First-principles data

According to PBEsol ΔSCF on HSE06 geometries, an O atom (bonded to 2 Si at 1.62 Å with an angle of 135°; 2.0 Å from the defect's centre; 3.0 Å into the amorphous SiO2 from the interface) at a Si dangling bond (backed by three O) with added F (charge 0; 3.9 Å into the amorphous SiO2 from the interface) in a stack of Si(001)–SiO2 interface model 3 (remark: atoms' shifts narrowly missed their lab check; one small model of the interface) has a core-level shift (CLS) of O 1s from its mean binding energy inside the pristine (defect-free) amorphous SiO2 of 0.08 eV, an initial-state part of ΔEB(O 1s) w.r.t. the mean EB of interior sites in amorphous SiO2 with the defect absent of 0.13 eV and a final-state contribution to the O 1s core-level shift relative to the mean line inside defect-free amorphous SiO2 of -0.05 eV.
According to harmonic transition-state theory on RPBE//rev-vdW-DF2, the reaction cyclo[CCCHCHCHCH]* → CCHCHCHCHC* on Si-terminated TiSi(210) (axes b < c < a) has a log10 k_fwd (s⁻¹) at 200 °C of 0.1, a log10 k_fwd (s⁻¹) at 300 °C of 2.4, a log10 k_fwd (s⁻¹) at 400 °C of 4.0 and a lg(k_rev/s⁻¹) at 300 °C of 5.7.
According to DFT (r2SCAN), the aluminum vacancy at a C15-structured Al2Ca surface with (100) orientation and an outermost Ca layer (bulk-truncated surface, most stable termination) (remark: not checked against measurements; its lowest form is Ca vacancy plus Ca on Al's site; uses lower magnetic states in which it wasn't relaxed; this ideal face wouldn't be stable in equilibrium) has an effective formation energy at 300 °C relative to the stoichiometric bulk crystal of 0.37 eV.
At the ωB97M-V without VV10//ωB97X-D3(BJ) level, gaseous ScCl3(PH3) (name: trichloro(phosphine)scandium) shows a permanent dipole moment (PDM) of 4.38 D.
At the DFT (r2SCAN) level, an In atom (bonded to 4 O; to 5 O without the defect; 2.54 Å from the defect) at interstitial H (charge -1; as a hydroxyl; nearest metals Zn at 2.4 Å, Ga at 2.5 Å, In at 2.5 Å, In at 2.8 Å and Ga at 3.2 Å) in low-density amorphous InGaZnO4 (5.53 g/cm³) (remark: such values missed their lab check, which had only other elements; a learned potential made the glass; metals trap two of the electrons, and in HSE06 such forms are almost never as stable as charge +1; includes a lasting rearrangement of the glass; the sign means little, as η is near 1) shows a ¹¹⁵In nuclear quadrupole coupling constant (C_Q) of 254 MHz and a quadrupolar asymmetry of 0.94.
According to a collision-limit estimate on PBE0-D3(BJ), the gas-phase reaction As(OH)2 → As(OH) + OH (remark: not checked against measurements) has a log10 k∞ (s⁻¹), upper bound, 200 °C of -20.7, a log10 k∞ (s⁻¹), upper bound, 300 °C of -14.2 and a log10 k∞ (s⁻¹), upper bound, 400 °C of -9.6.
According to CCSD(T)//ωB97X-D3(BJ), dissociative electron capture by gaseous RuH2Cl2 to give RuHCl2⁻ and atomic hydrogen (remark: not checked against measurements) has a thermochemical threshold at 0 K of -0.08 eV.
According to r²SCAN+rVV10, the etch step (*Si)2(*SiH)SiF + H2O(g) → (*Si)(*SiH)SiF(OH) + *SiH (H2O breaking the Si-Si back bond) on Si(100)(2×1)-H, one H atop each dimer atom (1.18 nm² supercell) (remark: not checked against measurements) has an adsorption energy before reaction (negative if bound) of -0.35 eV and an energy of the product relative to the separated reactants of -0.44 eV.
According to ωB97M-V//ωB97X-D3(BJ), the gas-phase dissociation B(allyl)Cl2 → B(allyl)Cl + Cl (remark: not checked against measurements) has a 0 K bond dissociation energy of 4.54 eV.
At the DD-PBE0 on HSE06 geometries level, a Pt atom occupying a Si lattice site in β-silicon nitride (charge -1, spin 1/2, about C1 symmetry, nucleus: Pt with 4 N at 1.97 to 2.12 Å, part of the defect and with the most spin) (remark: transition-metal guests' couplings missed their lab check; the orbital term is left out, and may be large) shows a b(¹⁹⁵Pt) (A∥ = a_iso + 2b) of 305 MHz.
According to rev-vdW-DF2, the band of the O-H stretch of hydrogen-bonded OH bonded to two Hf (the lower in wavenumber of 2 such; one mode per cell) at the reacting site after the step O-H* + SiMe3(NMe2) → O-SiMe3* + HNMe2 on hydroxylated m-HfO2(001) surface at a bridging OH coverage of 7.6 nm⁻² (1.1 nm² surface cell) (remark: the product may have lower forms) has a ⟨d⟩ of the stretching bonds of 1.004 Å.
At the rev-vdW-DF2 level, the reaction C2H5* → CH3* + CH2* on Ni/Si-terminated NiSi(010) (axes b < a < c) (remark: not checked against measurements) shows a reaction energy with each species adsorbed separately of -0.39 eV.
According to CCSD(T)//ωB97X-D3(BJ), the gas-phase ion-pair formation e⁻ + WH2F → WH2⁺ (rearranged) + F⁻ + e⁻ (remark: not checked against measurements) has a thermochemical threshold at 0 K of 10.64 eV.
According to HSE06 on r²SCAN geometries, an In atom (with a share of the trapped electrons; neighbours O at 2.14, 2.17, 2.34 and 2.45 Å; nearest metal Zn at 2.62 Å; 1.8 Å from the defect) at an O vacancy (charge 0; the missing O was bonded to 2 In and 2 Zn; nearest metals Zn at 1.7 Å, In at 1.8 Å, In at 2.5 Å, Zn at 2.6 Å and Zn at 3.5 Å) in amorphous In-Ga-Zn oxide (In:Ga:Zn = 1:1:2) (remark: such values missed their lab check, which had only other elements; a learned potential made the glass) has a ¹¹⁵In nuclear quadrupole coupling constant (C_Q) of -370 MHz and a quadrupolar asymmetry of 0.72.
At the DD-PBE0 on HSE06 geometries level, a C monovacancy neighboring a Ti atom occupying a Si lattice site in 4H-silicon carbide (4H polytype, charge -1, spin 1/2, on the hexagonal site of C and the quasi-cubic site of Si, about Cs symmetry, nucleus: Si with 3 C at 1.90 to 1.91 Å and 1 Ti at 2.63 Å, 2.63 Å from the atom with the most spin) shows a spin-up minus spin-down electron count in the atom's Voronoi cell of 0.017 electrons.
At the r²SCAN-D4//PBE0-D3(BJ) level, the gas-phase reaction Co(iPr-amd)2 → Co(iPr-amd) + iPr-amd (iPr-amd: N,N'-diisopropylacetamidinato) (remark: not checked against measurements) shows a BDE_298 of 396.4 kJ mol⁻¹.
At the rev-vdW-DF2 level, Ti(CH3)Cl2* → TiCl2* + CH3* on the Al-terminated γ-TiAl (110) surface (remark: this method puts whole depositions too far uphill) shows a reaction energy with each species adsorbed separately of 0.30 eV.
At the CCSD(T)//PBE0-D3(BJ) level, the gas-phase reaction Bi(OEt)3 → BiH(OEt)2 + MeCHO (remark: not checked against measurements) shows a ΔH‡ (298 K), one step of 159.7 kJ mol⁻¹.
At the r²SCAN with semicore states level, an O atom (bonded to 4 In at 2.15 to 2.17 Å) in am-In2O3 (pristine, quenched model 4) (remark: such values missed their lab check; a learned potential made the glass) shows a C_Q(¹⁷O) of -1.97 MHz.
According to r²SCAN+rVV10, perovskite SrTiO3 with 1 Al for Ti and 1 F for O in 8 formula units (lowest arrangement found, stress-free, space group P1, pseudocubic axes a ≤ b ≤ c) (remark: not checked against measurements; the cell is polar, so this may be a frozen ferroelectric's response; its symmetry isn't settled; omits the quantum motion that keeps real SrTiO3 non-polar; includes local shifts around the defects) has an ionic contribution to the polarization based on formal charges of 8.4 μC/cm2.
According to ωB97M-V//ωB97X-D3(BJ), SiHBr2⁻(g) → SiBr2(g) + H⁻(g) (remark: not checked against measurements) has a dissociation energy (T = 0 K) of 3.77 eV.
At the r²SCAN ΔSCF level, a C atom occupying a N lattice site in boron nitride (space group F-43m) (charge +1, atom: N with 4 B at 1.51 to 1.62 Å, 2.6 Å from the defect) (remark: such values missed their lab check; less sure, as charge may have moved towards the hole) shows a N 1s core-electron binding energy shift (ΔCEBE) relative to the pristine lattice of 0.69 eV and a final-state contribution to the N 1s core-level shift relative to the perfect crystal of -0.35 eV.
According to r²SCAN+rVV10 on rescaled rev-vdW-DF2 geometries, one Ga dopant at a first-layer Ru lattice site of the Ru(0001) slab (remark: the same calculation in rev-vdW-DF2 missed its lab check on pure metals) has a substitutional impurity formation energy (μ_Ga set by gaseous GaH3 minus 3/2 H2, μ_Ru by bulk solid Ru) of -3.19 eV and an energy of the impurity at this site relative to the same kind of site 4.2 Å deep (negative means more stable here) of -1.53 eV.
At the DFT (r2SCAN) level, the self-trapped-hole peroxide state (q = +2) in a-In-Ga-Zn-O with In:Ga:Zn = 2:1:3 (on atoms up to a few Å from a valence-band-edge O atom initially bound to Zn at 1.93 Å and to In at 2.04 and 2.07 Å) (remark: a learned potential made the glass; not checked against measurements, and a related check on crystals missed; a single hole may be bound too weakly; one site in one model; the holes would rather be in the valence band) shows a trap depth Ec − Et (1+/2+) of 1.36 eV and a trap level Et − Ev (1+/2+) of -0.16 eV.